{"formula": "SrAl2HfO6", "sg": "Imm2", "xc": "AM05", "remark": "doubtful: it includes the strain energy of another functional's geometry", "formation energy [eV per atom]": -3.2}
{"formula": "Ge2Si4C", "sg": "Cm", "xc": "PET-OMAD-S (machine-learned potential)", "formation energy [eV per atom]": 0.2}